Calculated properties

- Sn$_{3}$InO in Pm-3m, (001)-plane biaxial strain: +2%: SevenNet-l3i5 (machine-learned potential) (remark: without LO-TO splitting) highest phonon wavenumber at q = 0 (without LO–TO splitting) 101 cm^-1
- In2CoNiSb2 in R3m, -1% biaxial strain in the (10-10) plane: PET-OMat-S (machine-learned potential) lowest optical-branch frequency at the BZ center (negative for an imaginary mode) 74.21 cm^-1
- L12 CrPd$_{3}$ in Pm-3m: SCAN+rVV10 (remark: not the ground state) density of states within about 0.2 eV of the Fermi energy 1.327 states/eV per atom, ⟨v$_{F}$⟩ 2.808 10⁵ m/s, spin polarisation in the vicinity of the Fermi level 44.71 %, largest atomic spin magnetic moment 3.345 μ_B
- RhPd$_{5}$ in P4/mmm, (100)-plane biaxial strain: -2%: DFT-r2SCAN lowest optical-branch frequency at the BZ center (negative for an imaginary mode) 73.41 cm^-1
- VPt$_{5}$ in Cmmm: rev-vdW-DF2 (remark: doubtful: it includes the strain energy of another functional's geometry) formation energy from the elements -0.35 eV per atom
- Sn$_{3}$GeS$_{2}$Se$_{6}$ in P3m1, +2.4% strain along [1-100], no Poisson relaxation: SevenNet-0+D3(BJ) (machine-learned potential) elastic strain energy 3.621 meV atom⁻¹, σ$_{uniaxial}$ (tensile > 0) 1.939 GPa
- TiIr in Pmma: DFT-r2SCAN lowest optical-branch frequency at the BZ center (negative for an imaginary mode) 70.56 cm^-1
- K$_{2}$PtSe$_{2}$ in Immm: DD-PBE0 theoretical energy band gap 2.21 eV